pristine Cu(111), surface Cu atom (bonded to 9 Cu, and to In of the adsorbate; level with the adsorbate-free surface's top heavy atom; one of 2 alike) beside reacted InI3 (split into In (on Cu) and 3 × I (on Cu)), θ = 1.14 nm⁻²; r2SCAN ΔSCF on r2SCAN+rVV10 geometries (remark: its lab check passed, but had no case like this; other products may be lower); E_B(Cu 2p3/2) (E_F = 0, calibrated to one experimental line): 932.81 eV; ΔE_B(Cu 2p3/2) relative to the substrate line: 0.01 eV; Cu 2p3/2 BE shift from the substrate line (initial-state part only): -0.09 eV; final-state contribution to the Cu 2p3/2 core-level shift relative to the substrate peak: 0.10 eV